Calculated properties

We ran r2SCAN+rVV10 on the etch step *AlCl + HCl(g) → *AlCl-Cl + H (on 1 O) (HCl splitting its H-Cl bond) on chlorinated (0001) face of α-phase Al2O3 with surface densities of 5.1 nm⁻² for terminal Cl and 5.1 nm⁻² for μ-OH (1.37 nm² cell) (remark: charges from the smooth valence density) and found that its net Bader charge on the atoms originating from the gas at the transition state is -0.08 e and its sum of the Bader charges of the atoms from the gas phase (products adsorbed) is -0.10 e.